DFT results

Calculations on the WCl₂F₃ + HF → WClF₄ + HCl TS (protolysis, gas phase) (doublet path) with ωB97X-D3(BJ) yield a H-Cl distance (forming bond) of 1.49 Å and a H-Cl Mayer bond order (forming bond) of 0.59.

Calculations on the SiH₂ClOH + H₂O → SiH₂(OH)₂ + HCl TS (protolysis, gas phase) (singlet path) with ωB97X-D3(BJ) yield a H-Cl distance (forming bond) of 2.03 Å and a H-Cl Mayer bond order (forming bond) of 0.17.

With ωB97X-D3(BJ), we obtain for the entrance-channel complex of the protolysis RuCl₄(g) + HN(CH₃)₂(g) → Ru(N(CH₃)₂)Cl₃(g) + HCl(g) (singlet) (remark: spin-contaminated) a H-Cl distance (bond that the reaction forms) of 2.81 Å and a H-Cl Mayer bond order (bond that the reaction forms) of 0.00.

Calculations on the transition state of the gas-phase protolysis HfCl2I2 + HI → HfClI3 + HCl (singlet path) with ωB97X-D3(BJ) yield a H-Cl distance (forming bond) of 1.61 Å and a H-Cl Mayer bond order (forming bond) of 0.38.

Calculations on the reactant complex of the gas-phase protolysis Ti(OH)Cl3 + H2O → Ti(OH)2Cl2 + HCl (singlet) with ωB97X-D3(BJ) yield a H-Cl distance (bond that the reaction forms) of 2.55 Å and a H-Cl Mayer bond order (bond that the reaction forms) of 0.03.

Calculations on the WCl₆ + PH₃ → W(PH₂)Cl₅ + HCl TS (protolysis, gas phase) (singlet path) with ωB97X-D3(BJ) yield a H-Cl distance (forming bond) of 1.42 Å and a H-Cl Mayer bond order (forming bond) of 0.65.

With ωB97X-D3(BJ), we obtain for the reactant complex (RC) of the protolysis Sn(OH)Cl₃(g) + H₂O(g) → Sn(OH)₂Cl₂(g) + HCl(g) (singlet) a H-Cl distance (bond that the reaction forms) of 2.76 Å and a H-Cl Mayer bond order (bond that the reaction forms) of 0.00.

Calculations on the transition state of the gas-phase protolysis W(OH)3Cl2 + H2O → W(OH)4Cl + HCl (doublet path) with ωB97X-D3(BJ) (remark: a structure keeps a stray imaginary mode) yield a H-Cl distance (forming bond) of 1.46 Å and a H-Cl Mayer bond order (forming bond) of 0.65.